DFT-r2SCAN predicts that PdSe2 (Pa-3) (remark: doubtful: differences from other cells or methods may come from unequal k-meshes, smearings or other settings) has a bulk modulus K of 91 GPa. DFT-r2SCAN predicts that a neutral sodium-on-barium antisite (Na_Ba) in Ba3NaO6Sb (R-3c) (44-atom supercell, elemental reference states) has an E_f of 4.8 eV. DFT-r2SCAN gives an ordered Sn0.5Ge0.25Si0.25(010) slab (P2_1/m) (film thickness: 4.3 Å, termination: H) a valence band maximum below the vacuum level of 5.1 eV. DFT-r2SCAN gives tellurium on the phosphorus site (Te_P) (site 2 of 2) in As2Ga3P (P3m1) (dopant: Te, 25%) an a of 3.987 Å, a unit cell dimension c of 19.88 Å, a doped-site bond distance d_avg, averaged over the 4 nearest neighbours of 2.720 Å and a change in average atomic volume of 4.234 %. r²SCAN+D3(BJ)-ATM gives a neutral scandium-on-magnesium antisite (Sc_Mg) (site 1 of 3) in CaMg5Sc4 (P4/mmm) (40-atom supercell, elemental reference states) an E_f of 0.5 eV. rev-vdW-DF2 gives hafnium on the niobium site (Hf_Nb) (next to 1 C and 4 N) in AlCNNb (P3m1) (1 out of 12) (remark: doubtful: it includes the strain energy of another functional's geometry) a substitution energy of -0.9 eV. SG4 predicts that an AlGaTi(001) slab (I4_1/amd) (18.0 Å thick film) has a work function of 4.2 eV. DFT-PBEsol gives a Co2CuNi3(0001) slab (P-3m1) (6.1 Å thick film) a work function of 5.0 eV. DFT-HSE06 predicts that CaO8P2Ti (C2/m) has a theoretical widest band gap in the vicinity of the Fermi level of 4.159 eV and a theoretical E_LUMO − E_HOMO of 4.159 eV. DFT-PBEsol predicts that Al substituting for Si (next to 10 Mo) in WMo9Ge4Si2 (P1) (1 in 4) has a near-Fermi-level density of states (DOS, window half-width ≈ 0.4 eV) of 0.619 states/eV per atom. DFT-PBEsol gives an InMg7Sn2(100) slab (I4/mmm) (7.2 Å thick film) a work function of 4.0 eV. DD-r²SCANH gives ordered Sn0.25Ge0.5Si0.25Se2 (P2) a theoretical widest band gap in the vicinity of the Fermi level of 2.911 eV and a theoretical E_LUMO − E_HOMO of 2.911 eV. DFT-PBEsol gives a (11-20) film of SrRh2Zn (about 11 Å thick (on the ordered crystal's own axes), with Ir for the outermost Rh) a near-Fermi-level density of states (DOS, window half-width ≈ 0.2 eV) of 0.884 states/eV per atom. DFT-PBEsol predicts that a thin (010)-oriented layer of Al3Au2NiSc2Zr (film thickness ca. 12 Å, Miller–Bravais indices {10-10} in the hexagonal parent, Ag substitution at the outermost Au positions) has an average distance from each atom to its closest neighbor of 2.624 Å, a z_max − z_min of the atomic positions of 10.89 Å and a minimum distance d_min from a substitution site to any atom in the rest of the slab of 2.767 Å. HSEsol gives a neutral lanthanum self-interstitial (La_i) in GeLaPRu2 (I4mm) (25 atoms per supercell) a near-Fermi-level density of states (DOS, window half-width ≈ 0.4 eV) of 0.264 states/eV per atom. DFT-r2SCAN predicts that a HgS3Zn2(110) slab (P2_1) (11.4 Å thick film) has a surface energy σ of 0.4 J m-2. SevenNet-l3i5 (machine-learned potential) predicts that sulfur on the selenium site (S_Se) (next to 3 Mg and 3 Pb) in MgPbSe2 (C2/m) (1 out of 16) has a substitution energy of -0.2 eV. DFT-r2SCAN predicts that a LiPbRhZr(110) slab (F-43m) (9.2 Å thick film) has an average distance from each atom to its closest neighbor of 2.641 Å, a distance between the top and bottom atomic planes of the slab of 9.763 Å and a minimum interatomic distance of 2.582 Å. HISS predicts that In3AlAs4 (P-4m2) has a theoretical widest band gap in the vicinity of the Fermi level of 1.341 eV and a theoretical E_LUMO − E_HOMO of 1.341 eV. DFT-r2SCAN predicts that AlFe2Zn (P4/mmm) has an a of 3.634 Å and a unit cell dimension c of 3.840 Å. DFT-PBEsol predicts that an AlSbTe3(010) slab (P2_1/m) (6.1 Å thick film) has a theoretical min. direct gap of 0.934 eV. DFT (LDA) predicts that a Hf3Mo2Pd(010) slab (Cmmm) (13.7 Å thick film) has a work function of 4.3 eV. DFT-HSE06 gives W substituting for Nb in NbGe2 (P6422) (1 in 9) a substitution energy of 1.6 eV. DFT (LDA) gives P substituting for O in Sr2Bi2O2S3 (C2/m) (1 in 6) a total spin magnetic moment of the cell of 1 μ_B and a largest local spin magnetic moment μ_spin of 0.303 μ_B. DFT-HSE06 predicts that Br4CuGa (C2) has a theoretical band gap E_g of 3.4 eV. DFT (LDA) predicts that an AgK2Se4V(100) slab (Fddd) (7.3 Å thick film) (remark: doubtful: it includes the strain energy of another functional's geometry) has a surface energy σ of 0.9 J m-2. DFT-HSE06 gives Sn substituting for In in Au5InGe (P4/mmm) (1 in 4) (remark: doubtful: it includes the strain energy of another functional's geometry) a substitution energy of 0.4 eV. DFT-HSE06 predicts that niobium on the scandium site (Nb_Sc) (4-fold site) in C2CrSc2 (C2/m) (1 out of 12) has a near-Fermi-level density of states (DOS, window half-width ≈ 0.4 eV) of 0.374 states/eV per atom. DFT-r2SCAN predicts that the (010) surface of Ca6PdAu5 (Cmmm) (15.1 Å film) has a work function of 2.9 eV. HSE06+D3(BJ) gives Zr3VTe8 (R-3m) a largest local spin magnetic moment μ_spin of 2.033 μ_B. HISS predicts that the (101) surface of Ba3In2O4S2 (I4/mmm) (12.7 Å film) has a theoretical band gap E_g of 1.9 eV. DFT-PBEsol predicts that the neutral hydrogen interstitial (H_i) in Au3BiInSn (R3) (24 atoms per supercell) has a near-Fermi-level density of states (DOS, window half-width ≈ 0.4 eV) of 0.398 states/eV per atom.